First-principles data

GGA-PBEsol gives Hg2STe [P3m1] a volume of 29.9 Å³/atom.